DFT results

orthorhombic Zn₃AuBa₄ (Pmm2, no. 25)
functional: DFT (r2SCAN)
Ba 5d PDOS at EF (states/eV/Ba atom): 1.22
Au 5d PDOS at EF (states/eV/Au atom): 0.058
Zn 3d PDOS at EF (states/eV/Zn atom): 0.006